Simulation summary

TaHfTeSSe2 in C2/m (+1.6% isotropic strain within the (010) plane) was studied in DFT-LDA, where its calculated band-gap energy equals 0.00 eV.
La4GePTe2 in Imma (Imma configuration, 46% heteroatomic pairs) was studied in DFT (PBEsol), where its calculated band-gap energy equals 0.00 eV.
LaBa2SbO6 in Fm-3m was studied in PBEsol+U+SOC, where its calculated band-gap energy equals 4.14 eV.
La2GeCl2 in R-3m was studied in HSE06+D3, where its calculated band-gap energy equals 0.77 eV.
BiPtMgLi in F-43m was studied in DFT (PBEsol), where its calculated band-gap energy equals 0.00 eV.
PtHf3Te8 in P-3m1 was studied in TM, where its calculated band-gap energy equals 0.00 eV.
Within rVV10, Bi2Pb2S3Po2 in P-3m1 is found to have a calculated band-gap energy of 0.24 eV.
Sr3BaO3 in Ima2 was studied in GW (G₀W₀@PBEsol), where its calculated band-gap energy equals 0.67 eV.
C4H4S2 in P21 was studied in r²SCAN0, where its calculated band-gap energy equals 3.77 eV.
Ni2Pt2Co3Mn in P-4m2 (4 GPa) was studied in HSE06 hybrid DFT, where its calculated band-gap energy equals 0.00 eV.
BiIn2IrO8 in Cmmm (-0.8% isotropic strain within the (001) plane) was studied in HSE06 hybrid DFT, where its calculated band-gap energy equals 1.38 eV.
InGa5AsBi5 in P3m1 was studied in DFT-LDA, where its calculated band-gap energy equals 0.00 eV.
Within HSE06 hybrid DFT, WOBrCl3 in P1 is found to have a calculated band-gap energy of 2.33 eV.
low-temperature orthorhombic lanthanum cuprate (under +0.75% shear between [001] and [100]) was studied in PBEsol+DMFT, where its calculated band-gap energy equals 1.25 eV.
Ga2Ni3Sc in P63/mmc (-3% strain along the [0001] axis, no transverse cell relaxation) was studied in HSE06 hybrid DFT, where its calculated band-gap energy equals 0.00 eV.
CuKRbP in P21/m was studied in HSE06 hybrid DFT, where its calculated band-gap energy equals 1.93 eV.
Within AM05, Sc2Ba3O7 in I4/mmm is found to have a calculated band-gap energy of 0.00 eV.
Within MS2, Pt2Sc3Mg in P4/mmm is found to have a calculated band-gap energy of 0.00 eV.
Within OFR2, Ca5PdAg4 in P4/mmm is found to have a calculated band-gap energy of 0.00 eV.
Al2Ga3N3As2 in C2 (+3% biaxial strain in the (001) plane) was studied in HSE12, where its calculated band-gap energy equals 2.14 eV.
VNi6Ge6 in P6/mmm (on the lattice of HfNi6Ge6) was studied in r2SCAN meta-GGA, where its calculated band-gap energy equals 0.00 eV.
Within r2SCAN meta-GGA, Al3Cu6NbTi2 in P4/mmm is found to have a calculated band-gap energy of 0.00 eV.
Within HSE06 hybrid DFT, a two-dimensional structure of PuCl3 (plutonium trichloride) (remark: doubtful) is found to have a calculated band-gap energy of 2.83 eV.
Zn2Eu2SiGe in P-6m2 was studied in DFT (PBEsol), where its calculated band-gap energy equals 0.00 eV.